Simulation summary

We ran DFT (r2SCAN) on a Zn atom (bonded to 4 O at 1.86 to 2.05 Å) in amorphous In-Ga-Zn oxide (In:Ga:Zn = 3:1:2) (defect-free, quenched sample 5) (remark: such values missed their lab check; a learned potential made the glass) and found that its quadrupole coupling C_Q of ⁶⁷Zn is -26.1 MHz and its field-gradient asymmetry η is 0.48.

We ran r2SCAN with semicore states on a Zn atom (bonded to 4 O at 1.84 to 2.05 Å) in amorphous In-Ga-Zn oxide (In:Ga:Zn = 1:1:2) (defect-free, quenched sample 6) (remark: such values missed their lab check; a learned potential made the glass) and found that its quadrupole coupling C_Q of ⁶⁷Zn is 27.6 MHz.

When a Zn atom (bonded to 4 O; 2.53 Å from the defect) at interstitial H (charge -1; as a hydroxyl; nearest metals Ga at 2.4 Å, Ga at 2.5 Å, Zn at 2.5 Å, Zn at 2.7 Å and In at 2.9 Å) in InGaZnO4 (amorphous, low density, 5.53 g/cm³) is calculated with LAK on r2SCAN geometries (remark: such values missed their lab check; a learned potential made the glass; metals trap two of the electrons, and in HSE06 such forms are almost never as stable as charge +1; includes a lasting rearrangement of the glass), the quadrupole coupling C_Q of ⁶⁷Zn is 17.7 MHz.

When a Zn atom (bonded to 5 O at 1.96 to 2.22 Å) in amorphous In-Ga-Zn oxide (In:Ga:Zn = 1:1:4) (defect-free, quenched sample 3) is calculated with HSE06 on r2SCAN geometries (remark: such values missed their lab check; a learned potential made the glass), the quadrupole coupling C_Q of ⁶⁷Zn is 16.8 MHz.

We ran LAK on r2SCAN geometries on a Zn atom (bonded to 5 O; 3.35 Å from the defect) at interstitial H (charge -1; as H on metal; nearest metals In at 1.9 Å, Zn at 1.9 Å, Zn at 3.0 Å, In at 3.1 Å and In at 3.3 Å) in In-Ga-Zn oxide (amorphous, 5:1:6 metal atomic ratio) (remark: such values missed their lab check; a learned potential made the glass; usually not the lowest form at this charge; the sign means little, as η is near 1) and found that its quadrupole coupling C_Q of ⁶⁷Zn is -16.6 MHz.

When a Zn atom (bonded to 4 O at 1.92 to 2.04 Å) in amorphous Ga-Zn oxide (Ga:Zn = 1:5) (defect-free, quenched sample 1) is calculated with HSE06 on r2SCAN geometries (remark: such values missed their lab check; a learned potential made the glass), the quadrupole coupling C_Q of ⁶⁷Zn is 18.6 MHz.

When a Zn atom (bonded to 4 O; 2.67 Å from the defect) at interstitial H (charge -1; as a hydroxyl; nearest metals Zn at 2.3 Å, Zn at 2.3 Å, Zn at 2.4 Å, Zn at 2.5 Å and Zn at 2.7 Å) in In-Zn-O in the amorphous phase (In:Zn at. ratio 1:3) is calculated with LAK on r2SCAN geometries (remark: such values missed their lab check; a learned potential made the glass; it may ionize in a larger cell; metals trap two of the electrons, and in HSE06 such forms are almost never as stable as charge +1; includes a lasting rearrangement of the glass), the quadrupole coupling C_Q of ⁶⁷Zn is 21.8 MHz.

When a Zn atom (bonded to 4 O; 3.50 Å from the defect) (the higher in coupling of 2 such) at interstitial H (charge -1; as H on metal; nearest metals In at 1.8 Å, In at 2.5 Å, In at 2.9 Å, In at 3.2 Å and Zn at 3.3 Å) in amorphous In-Ga-Zn oxide (In:Ga:Zn = 2:1:3) is calculated with DFT (r2SCAN) (remark: such values missed their lab check; a learned potential made the glass; usually not the lowest form at this charge), the quadrupole coupling C_Q of ⁶⁷Zn is 33.9 MHz and the field-gradient asymmetry η is 0.50.